Rh2VO6 [P42/mnm], double counting: following, bands: r2scan, kelvin: 600
functional: r2SCAN+DMFT at 600 K, paramagnetic, with an assumed rate for phonons
remark: with mostly assumed scattering
DFT+DMFT thermopower S(600 K): 33 uV/K